Task: estimate the r2SCAN meta-GGA result for Al-doped Zn2SnO4 (P4122), 6.25% Al_Zn, 1.5×10²¹ cm⁻³ (q = 0 dopants repeated periodically, site bonded to 6 O, r2SCAN lattice constants of the undoped host, site point group 2) (remark: not checked against measurements).
Answer: lattice strain Δc/c₀ at zero stress 0.153 %, strain normal to the c axis if the cell were allowed to relax -0.097 %, lattice strain Δa/a_0 normalised by the number of dopant atoms per unit volume -0.09 Å^3 and calculated strain-only band gap change ΔE_g on doping -0.004 eV